Simulation summary

Crystal, System, Functional, Remark, Quadrupole coupling C_Q of ⁷¹Ga [MHz], Field-gradient asymmetry η
InGaZnO4 (amorphous), "Ga atom (bonded to 4 O; 3.60 Å from the defect) at interstitial H (charge +1; as a hydroxyl; nearest metals Zn at 2.2 Å, In at 2.5 Å, In at 2.6 Å, Ga at 2.6 Å and In at 2.7 Å)", r2SCAN, such values missed their lab check; a learned potential made the glass, -8.5, 0.70